Computed values

- ordered In0.8Ga0.2P0.8As0.2 [Imm2]: MACE-MPA-0 (machine-learned potential) wavenumber of the lowest-lying optical phonon at the Brillouin zone centre (negative if imaginary) 50.59 1/cm
- Ga, (010)-oriented film, thickness ~12 Å, Al replacing the outermost Ga atoms: optPBE-vdW work function 4.4 eV
- Cu2Zn3 [Fdd2], neutral C at an interstitial site, supercell of 30 atoms: HSE06 density of electronic states g(E) within roughly 0.4 eV on either side of the Fermi level 0.173 states/eV per atom
- CdS [R3m], neutral vacant Cd site (site 2 of 3), 24-site supercell, μ_S at the S-rich limit: HSE06 (remark: doubtful: it includes the strain energy of another functional's geometry) defect formation energy 3.4 eV
- TiV2NiSi2 [R-3m], neutral vacant Ti site, relative to the pure elements, supercell of 24 atoms: LDA (remark: doubtful: it includes the strain energy of another functional's geometry) defect formation energy 4.2 eV
- CsCl-type LuCd, (110) facet, 7.7 Å thick: rev-vdW-DF2 density of electronic states g(E) within roughly 0.2 eV on either side of the Fermi level 0.968 states/eV per atom
- Au6Cu2Ga [C2/m], neutral Au on the Ga site, relative to the pure elements, supercell of 36 atoms: PBEsol defect formation energy 0.5 eV
- Sr5Ca2 [C2/m], Hf substituting for Ca, 1 in 8: PET-OMat-S (machine-learned potential) ΔE_sub 2.5 eV
- Zn3Mo2O9 [P2_1/m], Ge-for-Zn substitution (site 2 of 3), 1 of 6 replaced: r2SCAN ΔE_sub 2.1 eV
- Sr2Fe2OSe2F2 [I4/mmm], (100) surface, 6.0 Å film: HSE06 (remark: doubtful: the result may owe much to the strain of another method's geometry) density of electronic states g(E) within roughly 0.2 eV on either side of the Fermi level 0.045 states/eV per atom, spin polarization near EF 22.94 %
- UW3N8 [Pm-3m]: r2SCAN (remark: doubtful) ΔHf -0.1 eV atom⁻¹
- Pr2NBi [P4/nmm], (100) surface, 4.6 Å film: PBEsol+SOC work function 2.8 eV
- Ca2Ni3O8 [C2/m], (110) facet, 5.0 Å thick: PBEsol (remark: doubtful: the gap is so narrow that the bands may be crossed or inverted) calculated smallest direct gap 0.071 eV
- Nb2Ni9Cu [P4/mmm], Au-for-Cu substitution, 1 of 4 replaced: r2SCAN density of electronic states g(E) within roughly 0.4 eV on either side of the Fermi level 0.615 states/eV per atom
- Mg5Y [P4/mmm], (101) surface, 6.7 Å film: HSE06 (remark: doubtful: it includes the strain energy of another functional's geometry) surface energy per unit area 0.9 J m-2
- Rb2MoCl4Br2 [I4/mmm]: PBEsol+DMFT calculated bandgap 0.0 eV
- BaPt3Cu2 [P6/mmm], neutral Cu on the Pt site, relative to the pure elements, supercell of 36 atoms: HSE06 (remark: doubtful: it includes the strain energy of another functional's geometry) defect formation energy 0.7 eV
- TaCrGaC [P-6m2], neutral H interstitial, 32-atom cell: r2SCAN density of electronic states g(E) within roughly 0.4 eV on either side of the Fermi level 0.398 states/eV per atom, spin polarization near EF 25.44 %, M_tot per cell 15.53 μ_B, maximum site-projected spin moment 1.973 μ_B
- AgCu8 [R-3], (0001) surface, 18.8 Å film: r2SCAN+SOC density of electronic states g(E) within roughly 0.2 eV on either side of the Fermi level 0.303 states/eV per atom
- ZrCuSiAs [P4/nmm]: LDA density of electronic states g(E) within roughly 0.4 eV on either side of the Fermi level 0.224 states/eV per atom
- LaB2C6 [P6/mmm]: MACE-MPA-0 (machine-learned potential) elastic stiffness coefficient c11 391.4 GPa, elastic stiffness coefficient c12 104.6 GPa, elastic stiffness coefficient c13 34.39 GPa, elastic stiffness coefficient c33 158.1 GPa, elastic stiffness coefficient c44 -3.90 GPa, highest Gamma-point phonon wavenumber of the calculated cell 990.0 1/cm
- MgAuIn, (110)-oriented film, thickness ~9 Å, Hg replacing the outermost Au atoms: HSE06 density of electronic states g(E) within roughly 0.2 eV on either side of the Fermi level 0.421 states/eV per atom
- ScW2Al4 [I4/mmm]: r2SCAN density of electronic states g(E) within roughly 0.4 eV on either side of the Fermi level 0.431 states/eV per atom
- MnRh5Cu2 [I4/mmm], (100) facet, 3.8 Å thick: PBEsol+DMFT largest paramagnetic-state d-shell local moment at long times 3.822 μ_B, instantaneous d-shell moment (maximum over sites) 3.959 μ_B